Q: What does PET-OMAD-S (machine-learned potential) give for Ta2Pd in P4/nmm?
A: The shear modulus (Hill average) is 56.80 GPa, the Young's modulus (Hill average) is 155.3 GPa, the elastic constant C11 is 240.2 GPa, the elastic constant C12 is 198.8 GPa, the elastic constant C13 is 157.9 GPa and the elastic constant C33 is 251.9 GPa.

Q: What does optB88-vdW give for TaLaAs in P4/nmm?
A: The volume is 23.3 Å³ per atom.